Calculated properties

Compound & Symmetry & Method & Epitaxial strain on diamond(001) (best symmetry-preserving lattice match) [%] & Area of the smallest commensurate cell on diamond(001) with at most 2% strain [Å²] & Epitaxial strain on diamond (001) (best simple symmetry-preserving lattice match) [%] & in-plane strain ε at the optimal simple epitaxial match with diamond(001) [%] \\
\hline
tetragonal AuNpN & P4/nmm, No. 129 & r²SCAN & 8.8 & 32 & 8.8 & 8.8 \\